formula	space group	case	method	remark	result
FeRuP4	P2/m	-	PBEsol	without LO-TO splitting	highest optical phonon frequency at Γ 500 cm^-1
V3Ti5C4	Cm	Vac(C)[0] center (site 3 of 4), relative to the pure elements, supercell of 36 atoms	PBEsol	-	formation energy 2.62 eV